Q: What does r2SCAN meta-GGA give for monoclinic Sr₃B₆O₁₁F₂ [P2₁]?
A: The shear modulus is 49 GPa and the Young's modulus is 125 GPa.

Task: estimate the r2SCAN meta-GGA result for NaAu4Cd2 [I4/mmm].
Answer: shear modulus 26 GPa and Young's modulus 71 GPa

Task: estimate the r2SCAN meta-GGA result for monoclinic V₂Ni₂O₇ [P2₁/c].
Answer: shear modulus 60 GPa and Young's modulus 154 GPa

Q: What does r2SCAN meta-GGA give for orthorhombic Al₃Y₂Si₄ [Cmce]?
A: The shear modulus is 51 GPa and the Young's modulus is 129 GPa.

Task: estimate the r2SCAN meta-GGA result for orthorhombic W₃Ta₁₃ [Amm2].
Answer: shear modulus 64 GPa and Young's modulus 175 GPa

Task: estimate the r2SCAN meta-GGA result for monoclinic Nb₂TiZnO₈ [C2/c].
Answer: shear modulus 71 GPa and Young's modulus 188 GPa

Q: What does r2SCAN+rVV10 give for Sc3SiS2 [C2/m]?
A: The shear modulus is 66 GPa and the Young's modulus is 161 GPa.

Task: estimate the r2SCAN+rVV10 result for ThBi2 [P4/nmm].
Answer: shear modulus 32 GPa and Young's modulus 84 GPa

Task: estimate the r2SCAN+rVV10 result for orthorhombic InCo₂Y₆ [Immm].
Answer: shear modulus 31 GPa and Young's modulus 79 GPa

Task: estimate the r2SCAN+D4 result for tetragonal Ta₂Se [P4/nmm].
Answer: shear modulus 43 GPa and Young's modulus 110 GPa

Task: estimate the r2SCAN+rVV10 result for Cd4TeS3 [Pmn21].
Answer: shear modulus 15 GPa and Young's modulus 41 GPa

Task: estimate the r2SCAN meta-GGA result for orthorhombic SnIrMg [Pnma].
Answer: shear modulus 41 GPa and Young's modulus 108 GPa

Q: What does r2SCAN meta-GGA give for monoclinic Sn₃Sr₂O₈ [C2/m]?
A: The shear modulus is 46.3 GPa and the Young's modulus is 122 GPa.

Q: What does DFT (PBEsol) give for hexagonal Ru₇B₃ [P6₃mc]?
A: The shear modulus is 116 GPa and the Young's modulus is 311 GPa.

Task: estimate the r2SCAN meta-GGA result for orthorhombic Pd₄La₃Ge₄ [Immm].
Answer: shear modulus 32 GPa and Young's modulus 86 GPa

Task: estimate the r2SCAN+rVV10 result for Cs2LiTbCl6 [Fm-3m].
Answer: shear modulus 15 GPa and Young's modulus 37 GPa

Q: What does r2SCAN+U give for triclinic Mg₂Fe₂Ti₂VO₂₄P₅ [P1]?
A: The shear modulus is 59 GPa and the Young's modulus is 153 GPa.

Task: estimate the r2SCAN meta-GGA result for monoclinic OsSbTe [P2₁/c].
Answer: shear modulus 87 GPa and Young's modulus 212 GPa

Task: estimate the r2SCAN+rVV10 result for cubic Pd₃Se₄ [Fd3̄m].
Answer: shear modulus 16 GPa and Young's modulus 45 GPa

Q: What does r2SCAN meta-GGA give for SrMg9Zn2 [I41/amd]?
A: The shear modulus is 31 GPa and the Young's modulus is 74 GPa.

Task: estimate the r2SCAN meta-GGA result for orthorhombic CuPtPd₂ [Cmmm].
Answer: shear modulus 70 GPa and Young's modulus 188 GPa

Q: What does r2SCAN+U give for tetragonal Mo₁₆SnMg₇O₃₂ [I4̄2m]?
A: The shear modulus is 40 GPa and the Young's modulus is 110 GPa.

Task: estimate the r2SCAN+rVV10 result for orthorhombic Sc₅AsS₄ [Immm].
Answer: shear modulus 63 GPa and Young's modulus 157 GPa

Task: estimate the r2SCAN meta-GGA result for monoclinic Cu₈Ge₃ [C2/m].
Answer: shear modulus 41 GPa and Young's modulus 113 GPa